First-principles data

1. RuVTe$_{3}$ in No. 11, compare: mixture: PBEsol against the same mixture relaxed again ΔE vs. competing-phase mixture (PBEsol) 105 meV atom⁻¹
2. La$_{4}$O$_{4}$SeS$_{2}$ in No. 38: r2SCAN meta-GGA bulk modulus B 84 GPa
3. Sc5Ge2 in C2/c: r2SCAN meta-GGA atomic volume 21.8 Å3/atom
4. ScAsO$_{3}$ in No. 11: r2SCAN meta-GGA density ρ 3.42 g/cm³, energy relative to the most stable decomposition products 56 meV atom⁻¹, cohesive energy E$_{c}$ 5.59 eV/atom
5. α'-Sr2SiO4 in Pnma: HSE06 hybrid DFT E$_{form}$ -3.11 eV/atom [expt.: formation enthalpy = -2305 kJ/mol (orthorhombic, 298 K)]
6. CuIn$_{2}$AsTe$_{2}$ in No. 119: r²SCAN+rVV10 atomic volume 29.3 Å3/atom
7. ZrSnS$_{3}$ in No. 62: r²SCAN+rVV10 E$_{form}$ -1.30 eV/atom
8. Sb$_{3}$AsS$_{6}$ in No. 26, Pb substituting for As: the study of a defect (r²SCAN+rVV10, against HSE06's band edges) defect formation energy at mid-gap under the most favorable growth conditions -0.14 eV
9. Mg6Ge2Si in Immm: the study of doping limits (r²SCAN, against HSE06's band edges) n-type doping limit below the conduction band minimum -0.62 eV, p-type pinning energy relative to the VBM -0.41 eV
10. Lu$_{17}$PdAl$_{6}$O$_{36}$ in No. 1: r2SCAN meta-GGA (remark: the magnetic order is undecided) largest atom-resolved magnetic moment 0.51 Bohr magnetons, saturation magnetization 0.02 T, energy advantage of parallel spin alignment over the best alternative arrangement 0.0 meV per magnetic atom
11. Hg$_{4}$SiSe$_{6}$ in No. 9: HSE06 hybrid DFT computed lowest direct bandgap 0.73 eV
12. (001) CuBe$_{15}$O$_{16}$ surface in No. 8: r2SCAN meta-GGA specific surface energy 1.36 J m⁻²